{"compound": "methylated amorphous SiO2 (a model of SiOCH), with 2.8 Si-CH3 and 1.4 OH per nm²", "system": "reaction O-H* + HfCp(NMe2)3 → O-Hf(C5H5)(NMe2)2* + HNMe2 (HfCp(NMe2)3 = (cyclopentadienyl)tris(dimethylamido)hafnium), 1.45 nm² cell, gas at 10 Pa", "method": "transition-state theory on r2SCAN+rVV10", "remark": "this method missed its lab check on sticking probabilities; one patch of a glass that a learned potential made; the slab may have a lower form", "Arrhenius activation energy of the reaction from the adsorbed state (250 °C) [eV]": 0.08, "log10 of the prefactor of the reaction from the adsorbed state in s⁻¹ (250 °C)": 12.5, "log10 of the rate constant of the reaction from the adsorbed state in s⁻¹ (250 °C)": 11.8, "log10 of the reverse rate constant in s⁻¹ (250 °C)": 3.1, "log10 of the reaction probability per collision (250 °C)": 0.0}